Calculated properties

Compound; Case; Method; Length of the newly formed Co–H bond in the first product [Å]; Mayer bond order (MBO) of the newly formed Co–H bond in the first product; Hirshfeld charge of Co in the first product [e]; Al-N bond length in the second product (bond formed by the reaction) [Å]; Al–N Mayer bond order in the second product (new bond); Hirshfeld charge on Al in the second product [e]
gas-phase ligand exchange Co(Me-amd)2 + AlH3 → CoH(Me-amd) + AlH2(Me-amd); Me-amd: N,N'-dimethylacetamidinate; ωB97X-D3(BJ); 1.59; 0.96; 0.35; 1.93; 1.31; 0.39